Relaxed structures from a DFT study of the reaction Ti(CH3)2Cp2* → Ti(CH2)(CH3)Cp2* + H* on Si-terminated C54-TiSi2(111) precovered with 3.9 N(CH3)2 per nm²

They can include metastable forms and reference structures, such as a clean host or a free molecule. Learned potentials proposed many of the starting structures, and made any amorphous part.

A slab (C14H42N7Si64Ti32), relaxed in rev-vdW-DF2 with the first 40 atoms held:
159
Lattice="13.9682 0 0 -5.9337 13.0041 0 0 0 27.5" pbc="T T F"
Si 10.981 0.555 6
Si 1.509 2.181 6
Si 6.006 3.806 6
Si 10.502 5.432 6
Si 1.03 7.057 6
Si 5.526 8.683 6
Si -3.946 10.308 6
Si 0.551 11.934 6
Si 8.08 1.548 6.934
Si -1.392 3.174 6.934
Si 3.104 4.799 6.934
Si 7.601 6.425 6.934
Si -1.871 8.05 6.934
Si 2.625 9.676 6.934
Si 7.122 11.301 6.934
Si -2.35 12.927 6.934
Ti 13.449 0.798 7.256
Ti 3.977 2.423 7.256
Ti 8.473 4.049 7.256
Ti -0.999 5.674 7.256
Ti 3.498 7.3 7.256
Ti 7.994 8.925 7.256
Ti -1.478 10.551 7.256
Ti 3.019 12.176 7.256
Ti 6.051 0.165 8.19
Ti 10.548 1.791 8.19
Ti 1.076 3.416 8.19
Ti 5.572 5.042 8.19
Ti 10.068 6.667 8.19
Ti 0.597 8.293 8.19
Ti 5.093 9.918 8.19
Ti -4.379 11.544 8.19
Si 1.948 1.04 8.512
Si 6.445 2.666 8.512
Si 10.941 4.291 8.512
Si 1.469 5.917 8.512
Si 5.965 7.542 8.512
Si -3.506 9.168 8.512
Si 0.99 10.793 8.512
Si 5.486 12.419 8.512
Si 12.996 2.091 9.432
Si 8.023 5.341 9.448
Si -1.457 6.958 9.443
Si 3.044 8.58 9.446
Si 7.541 10.203 9.439
Si -1.931 11.839 9.442
Si 8.479 0.453 9.45
Si 3.532 3.711 9.471
Si 4.335 1.301 9.74
Si 8.842 2.948 9.732
Si -0.633 4.557 9.747
Si 3.873 6.17 9.711
Si 8.365 7.782 9.72
Si -1.113 9.43 9.704
Si 3.381 11.047 9.714
Si 7.868 12.677 9.726
Si 10.972 0.654 10.566
Si 1.487 2.324 10.576
Si 5.951 3.912 10.582
Si 0.933 7.173 10.56
Si 5.46 8.781 10.565
Si -4.006 10.415 10.563
Si 0.472 12.017 10.561
Si 10.516 5.541 10.68
Ti 6.797 1.503 11.143
Ti -3.138 8.055 11.054
Ti 1.382 9.636 11.137
Ti 5.853 11.255 11.084
Ti -3.632 12.9 11.105
Ti 11.335 3.129 11.181
Ti 1.831 4.833 11.188
Ti 6.353 6.417 11.168
Ti 3.409 7.375 11.85
Ti 7.93 8.95 11.891
Ti -1.62 10.643 11.877
Ti 2.933 12.193 11.909
Ti 13.365 0.814 12.008
Ti 3.893 2.499 11.99
Ti 8.377 4.087 12.026
Ti -1.068 5.78 11.987
Si 9.293 1.694 12.074
Si 8.332 11.42 12.134
Si 4.719 0.136 12.171
Si -0.157 3.36 12.167
Si 4.259 5.046 12.218
Si 8.908 6.59 12.186
Si -0.696 8.301 12.181
Si 3.863 9.84 12.239
Si 11.023 0.132 12.93
Si 1.568 1.738 12.913
Si 0.635 11.727 12.928
Si 6.079 3.592 12.954
Si 1.139 7.048 13.092
Si 5.604 8.391 13.099
Si 10.574 4.599 13.221
Si -3.824 10.095 13.161
N 12.399 0.421 14.108
N 2.823 2.219 14.123
N -2.155 5.671 14.053
H -3.354 7.431 14.075
H 2.136 4.208 14.286
H 6.774 11.33 14.327
N 9.283 4.042 14.39
H 3.322 0.181 14.483
H 9.728 1.967 14.54
H 11.968 2.449 14.453
H -0.821 4.098 14.613
C -2.608 6.923 14.695
H 8.647 6.031 14.785
H 6.245 6.26 14.801
N 1.332 7.32 14.832
H -1.751 7.598 14.825
C 2.595 3.434 14.914
N 5.502 8.211 14.861
H -0.052 8.907 14.891
H 8.095 9.255 14.945
N -3.9 9.975 14.913
C 6.898 12.258 14.901
C 3.317 1.145 15.009
C 12.376 1.588 14.995
H 3.04 6.097 14.959
C 9.233 2.763 15.107
C -1.302 4.978 15.053
H 4.626 10.096 15.169
H -1.936 10.68 15.154
H 7.965 12.363 15.165
H 4.347 1.373 15.333
H -0.564 1.827 15.321
H 8.18 2.463 15.258
H 3.556 3.814 15.3
C 8.694 5.052 15.28
H -0.504 5.669 15.371
H 7.668 4.749 15.546
C 6.019 7.044 15.538
C 0.686 8.411 15.538
C 2.402 6.716 15.603
C 8.926 9.465 15.64
H -3.043 6.714 15.69
C 5.109 9.29 15.743
H 1.928 3.227 15.774
H 1.426 9.178 15.845
C -2.78 10.324 15.766
H 6.302 12.185 15.83
H 2.671 1.057 15.904
H 11.761 1.393 15.893
H -1.893 4.676 15.94
H 9.719 2.848 16.099
H 6.94 7.264 16.117
H 3.043 7.491 16.057
H 9.278 5.142 16.217
H 9.168 8.524 16.174
H 5.273 6.638 16.251
H 5.977 9.717 16.285
H 2.004 6.088 16.427
H -2.434 9.459 16.366
H 8.571 10.19 16.401
H 0.172 8.055 16.454
H 4.393 8.937 16.51
H -3.055 11.129 16.477
